Calculated properties

When Li substituting for Al in Ga7AlAs8 (space group F-43m) (ordered alloy) is calculated with HSE06, the distance from the Li atom to its nearest neighbour, As (charge -1) is 2.40 Å and the displacement of the Li atom from the lattice site (charge -1) is 0.08 Å.